Computed values

r2SCAN+D3(BJ) run on Ag4S3 (space group I4_1/amd) finished: average volume per atom = 23.7 Å³/atom